First-principles data

compound, space group, case, theory, remark, result
gaseous WOCl, -, 10 Pa diluted in 100 Pa N2, unimolecular rate theory on CCSD(T)//PBE0-D3(BJ), the same calculation in ωB97M-V missed its lab check on main-group rates; spin-orbit coupling is treated only roughly; a ground state's spin is unsure, "log k upper limit (base 10, k in s⁻¹) for total one-step unimolecular decomposition at 100 °C -49.0; log k upper limit (base 10, k in s⁻¹) for total one-step unimolecular decomposition at 200 °C -36.6; log k upper limit (base 10, k in s⁻¹) for total one-step unimolecular decomposition at 300 °C -28.6; log k upper limit (base 10, k in s⁻¹) for total one-step unimolecular decomposition at 400 °C -23.0"
fcc Ir(111) / Rh2Si-terminated MnP-type RhSi(101) junction, -, "bottom-up, matched 12:3 in-plane cells, ≤ 1.8% lattice strain, aligned close-packed directions", r2SCAN, this method missed its lab check; an idealized interface, work of adhesion between lower iridium and upper RhSi 3.67 J m-2
Pt3O4, No. 223, r2SCAN-relaxed structure, PBEsol, -, mean Fermi velocity v_F 3.42 ×10⁵ m/s
reaction 2 RuCl4(g) + 7/3 Si3H8(g) → Ru2Si3(s) + 4 SiCl2(g) + 28/3 H2(g), -, -, rev-vdW-DF2, "this method missed its lab check, putting depositions too far uphill", "ΔE_el for the reaction -8.61 eV; ΔG_rxn (200 °C, each gas at 1 bar) -13.83 eV; ΔG_rxn (300 °C, each gas at 1 bar) -14.81 eV; ΔG_rxn (400 °C, each gas at 1 bar) -15.78 eV"
ferroelectric orthorhombic HfO2, -, "substitutional tantalum on the hafnium site, μ_tot(q = -4) = 1 μB, μ_tot(q = -5) = 0 μB", HISS, "an unsure charge correction; such barriers missed their lab check, and real ones can be far lower", "ΔE_b for electron capture, q = -4 (classical, from potential energy curves along the configuration coordinate) 0.04 eV; E_b (Marcus), electron capture, q = -4 0.04 eV"
AsGaIn≡As• near Al2O3 on As-terminated In0.5Ga0.5As(001), -, "1.4 Å into the In0.5Ga0.5As from interface 2, the lower As-terminated (001) face of In0.5Ga0.5As against Al2O3, total charge +1, reaction: As-H + H in a bond of the channel → bare As + H2", r²SCAN + harmonic transition-state theory, "one path at one site in one model; the bonds that change differ from those named; more than one step, with one saddle converged; the products have a lower arrangement; only H's modes are counted, with one too many at the saddle; no tunnelling; not checked against measurements", KIE (k_H/k_D) of the reverse reaction at 125 °C 1.8; KIE (k_H/k_D) of the reverse reaction at 400 °C 1.4
FeSi-type RuSi, No. 198, substitutional tin on the silicon site, DD-RSH-CAM, a further charge may be stable; this method missed its lab check, maximum stable charge state 0.00 e
amorphous Si3N4 with 4.3 F and 4.3 NH per nm², -, "reaction F* + aniline → NHPh* + HF, 1.16 nm² cell", HSE06-D3(BJ)//r²SCAN+rVV10, not checked against measurements; its edge-sharing tetrahedra may be unusually reactive; one patch of a glass that a learned potential made; the slab has a lower form, "adsorbed-product state energy with respect to the isolated reactants 0.35 eV; reaction energy including product desorption, relative to the separated reactants 0.54 eV; energy of desorption of the volatile product 0.19 eV"